Computed values

Se₆Ti₂V [C2/m, #12]
functional: HISS
maximum spin magnetic moment on a single atom: 1.841 μ_B

MnCu4In [P63mc], (10-10) surface, 4.2 Å film
functional: r²SCAN
remark: doubtful: the result may have an error that comes from the set-up or the analysis
maximum spin magnetic moment on a single atom: 4.351 μ_B

zircon scandium orthovanadate, rhenium atom occupying a vanadium lattice site (Re_{V}), 1/8 substitution
functional: HSE06
remark: doubtful: two programs disagree under PBEsol
maximum spin magnetic moment on a single atom: 0.890 μ_B

Cr₄S₈Sn [F-43m, #216], (001) surface plane, 10.0 Å thin film
functional: HSE12s
maximum spin magnetic moment on a single atom: 3.044 μ_B

MgNi4O8 [R-3m]
functional: AM05
maximum spin magnetic moment on a single atom: 1.450 μ_B

AlO₃V [P2₁/m, #11], (010) surface plane, 12.2 Å thin film
functional: r2SCAN+D3(BJ)-ATM
remark: not the ground state
maximum spin magnetic moment on a single atom: 1.662 μ_B

GeBrAt [P3m1], neutral At vacancy, 27-atom cell
functional: HLE17
maximum spin magnetic moment on a single atom: 0.118 μ_B

HCoOCl [P63mc], (11-20) surface, 8.2 Å film
functional: GAM
maximum spin magnetic moment on a single atom: 2.602 μ_B